1. SnS (Pnma): r2SCAN+rVV10 electron affinity of the monolayer 3.26 eV, layer thickness between outermost atomic planes 2.28 Å, basal spacing of the crystal 4.21 Å, nearest atom-pair distance across the interlayer gap 3.37 Å
2. ordered Cs0.4Rb0.6Br (C2/m), H interstitial: HSE06 trap level E_t − E_v (-1/+1) 3.34 eV, trap depth E_c − E_t (-1/+1) 1.86 eV
3. (100)-oriented Ti2VO5 surface (C2/c), top layer VO, then O, from the bulk band edges: HSE06 electron affinity (EA) 3.1 eV
4. romarchite (tin(II) oxide), Li interstitial: HSE06 trap level E_t − E_v (0/+1) 0.30 eV, trap depth E_c − E_t (0/+1) 0.01 eV
5. (10-11)-oriented 1:2 ordered perovskite barium nickel niobate surface, top layer half a plane of NiO2, then BaO, from the bulk band edges: HSE06 electron affinity (EA) 1.9 eV
6. Ca3Mg2Cu2Sb4 (P-3m1), (10-11) surface, ending in Cu over Sb, Ca, Mg and Sb, from the bulk band edges: r2SCAN+rVV10 ionisation energy 3.5 eV
7. Dy3CuGeSe7 (P63), Dy monovacancy, in the growth limit that most favours this defect: r2SCAN with HSE06 band edges (remark: further charges may be stable) defect formation enthalpy with the Fermi energy at midgap 1.61 eV
8. UCu4Ag (F-43m), (111) surface, ending in half a plane of Ag over 3 Cu: r²SCAN electron work function 4.2 eV
9. potassium tetrafluoroargentate (KAgF4) (I4/mcm), (001) surface plane, top layer half a plane of Ag, then 2 F, from the bulk band edges: r²SCAN ionisation energy 9.5 eV
10. NiCu7 (Fm-3m), isolated Fe solute atom: r²SCAN (remark: it replaces Cu) solution enthalpy at the solid solubility limit 0.99 eV, solute-induced volume change 1.3 Å³ per solute atom, μ_solute 3.1 μ_B
11. Ba6Pd2Ga (Fmmm): r2SCAN+rVV10 computed monolayer bandgap E_g 0.00 eV
12. (001)-oriented K2SmP2S7 surface (C2), top layer K, then S: r2SCAN+rVV10 surface energy per unit area 0.1 J m-2
13. Cd0.743Zn0.257Te (F-43m), random alloy: HSE06 computed band gap with SOC 1.45 eV, computed bowing constant of the band gap 0.27 eV
14. lanthanum sesquioxide (La2O3), B_i diffusion, hexagonal, singly negative, unpaired electrons: 2: RPA+ on HSE06's orbitals (remark: If the spin changes on the way, to 0 unpaired electrons, the barrier in r2SCAN could be as low as 1.32 eV; If the spin changes on the way, to 0 unpaired electrons, the barrier in HSE06 could be as low as 1.39 eV; this method missed its lab check) diffusion barrier in the (0 0 1) plane 1.78 eV
15. Sr2Cu(PO4)2 (C2/m): r²SCAN distance between the nearest phosphorus and oxygen atoms 1.51 Å, distance between the nearest copper and oxygen atoms 1.94 Å, distance between the nearest strontium and oxygen atoms 2.47 Å
16. MgO (Fm-3m), interstitial Al, in the growth that favours it most: r2SCAN with HSE06 band edges (remark: further charges may be stable) formation energy at the VBM for charge state +3 -3.91 eV, formation energy at the VBM for charge state +2 0.53 eV, formation energy at the VBM for charge state +1 5.35 eV, formation energy at the VBM for charge state 0 11.84 eV